Calculated properties

Crystal	System	Functional	Remark	Result
clean Si(100)-p(2×2) with buckled dimers	one impact of a neutral 25 eV Ar atom, incident along the normal, aimed at a point 0.1 Å from the middle of the widest gap between the top atoms, on a line that passes 2.00 Å from Si 1.4 Å below the top and 0.10 Å from Si 2.7 Å below the top, slab at 0 K, at the moment of the greatest force on the projectile	r2SCAN molecular dynamics	the slab is thin for this impact; one trajectory, not a mean	projectile depth coordinate measured from the host's highest atom (positive into the solid) 1.30 Å
bare W(100)	one impact of a neutral 15 eV He atom, incident along the normal, on a line that passes 1.87 Å from W at the top and 0.60 Å from W 1.5 Å below the top, slab at 0 K, depths below the host's highest atom, negative above it	r2SCAN molecular dynamics	one trajectory, not a mean	depth of the incident particle at 0.5 fs -2.97 Å; depth of the incident particle at 2.9 fs -2.32 Å; depth of the incident particle at 5.4 fs -1.67 Å; depth of the incident particle at 7.9 fs -1.02 Å; depth of the incident particle at 10.5 fs -0.38 Å; depth of the incident particle at 13.4 fs 0.26 Å